Computed values

Crystal; Symmetry; Method; Net magnetic moment [μB/atom]; lab value
Ta-Fe compound TaFe3; R3m; r²SCAN; 1.65; -
TiCo2Zn; Fm-3m; r²SCAN; 0.00; -
La5Mg4Zn; P4/mmm; r²SCAN; 0.00; -
K5V3F14 (potassium vanadium fluoride); Cccm; r2SCAN+U; 0.00; K5V3F14 (chiolite type, P4/mnc): saturation moment per atom = 0.0977 μB